First-principles data

monoclinic ordered SrS0.8Se0.2 in C2/m was studied in hybrid DFT (HSE06), where its theoretical smallest direct gap equals 3.705 eV.
C16H11IO in P1 (at 2 GPa) was studied in rVV10, where its theoretical smallest direct gap equals 1.731 eV.
Within TM, rhombohedral Cs3MoO3F3 in R3 is found to have a theoretical smallest direct gap of 4.210 eV.
An ultrathin sheet of Mo2S2SeTe (+0.8% in-plane biaxial strain) was studied in HSE12s, where its theoretical smallest direct gap equals 1.690 eV and its directionally averaged hole effective mass (harmonic mean) equals 0.525 mₑ.
Ca2HfS4 in Pbam (on the lattice of Sr2HfS4) was studied in hybrid DFT (HSE06), where its theoretical smallest direct gap equals 2.612 eV.
wurtzite CdSe (+4.5% shear deformation between [11-20] and [0001]) was studied in PBEsol+D3(BJ), where its theoretical smallest direct gap equals 0.709 eV. When unstrained CdSe (α, P63mc) is measured, the band gap is 1.74 eV (298 K).
monoclinic ordered Ga0.5Al0.5N in C2/m was studied in DFT-LDA, where its theoretical smallest direct gap equals 2.228 eV.
Within PBE0, Ag4Hg2Sn2SeS3Te4 in Cm (at 2 GPa) is found to have a theoretical smallest direct gap of 1.437 eV.